DFT results

At the DFT (PBEsol) level, RuCoPtSi₆ in I4mm shows a density of 6.736 g/cm³, a mean nearest-neighbor separation of 2.364 Å, a unit-cell parameter a of 3.830 Å, a lattice constant c of 17.60 Å and a mean Pt-site bond distance (CN = 8) of 2.494 Å.
At the DFT (PBEsol) level, Ga₃Al₂P₃As₂ in R3m shows a min. optical phonon freq. at Γ (imag. as negative) of 53.96 cm-1.
According to PBE+U, EuTl₃Si₇ in R-3c has a V/N of 27.2 A^3/atom.
At the r2SCAN meta-GGA level, a sheet of SnSe2 shows an EA of 5.23 eV.
According to DFT-LDA, Al3BP2As2 in Pmm2 has a hole eff. mass (directional harmonic avg.) of 0.296 m0, a G_VRH of 53.90 GPa, a Young's modulus E in the Hill approximation of 135.4 GPa, a Poisson's ratio νH in the Hill approximation of 0.256 and a hardness (Vickers, empirical estimate) of 8.139 GPa.
At the DFT (PBEsol) level, Mg₃FeSi₂O₈ in Pmc2₁ (+1% (001) biaxial strain) shows a net magnetization of 0.29 μ_B/atom.
According to MACE-MPA-0 (machine-learned potential), Ta2NbSi6 in C222 has a min. optical phonon freq. at Γ (imag. as negative) of 123.8 cm-1.
At the DFT (PBEsol) level, ordered Hf₀.₂₅Ti₀.₇₅N in R-3m (uniaxially strained by +2% along [0001]) shows a DOS near EF (about ±0.2 eV) of 0.369 states/eV per atom, an energy relative to the unstrained structure of 4.791 meV atom⁻¹ and an axial stress under uniaxial loading (tensile positive) of 8.023 GPa.
At the GW (G0W0 from PBE) level, ordered HfS₁.₅Se₀.₅ in P3m1 (+3.38% shear, axes [0001] and [11-20]) shows a calculated minimum direct energy gap of 2.300 eV.
According to DFT (PBEsol), ordered Cd₀.₅Zn₀.₅Te in R3m (-1.5% (0001) biaxial strain) has an energy relative to the unstrained structure of 3.413 meV atom⁻¹ and an avg. in-plane stress (+ = tension) of -1.221 GPa.
At the r2SCAN meta-GGA level, TiW4Ru5 in P4/mmm shows a DOS near EF (about ±0.2 eV) of 0.796 states/eV per atom.
At the r2SCAN meta-GGA level, Hf₅N₅O₂ in C2/m shows a minimum distance from Hf to its nearest neighbors of 2.101 Å and a longest Hf bond length in the first coordination shell of 2.379 Å.
At the PBE+D3(BJ) level, AlB₃P₄ in Imm2 shows a calculated energy band gap of 0.00 eV.
According to GW (G0W0 from PBE), Mg₂Zn₂S₃Se in P3m1 has a calculated energy band gap of 2.93 eV.
According to DFT (PBE), Ga₂Al₃P₃As₂ in Cm (-1.5% (100) biaxial strain) has a unit-cell parameter a of 13.13 Å, a b-axis lattice constant of 3.901 Å, a lattice constant c of 9.552 Å, a density of 3.583 g/cm³, a mean nearest-neighbor separation of 2.386 Å and a minimum distance from Al to its nearest neighbors of 2.372 Å.
According to DFT (PBEsol), barium zinc fluoride in R-3m (at p = 10 GPa) has a calculated minimum direct energy gap of 4.996 eV.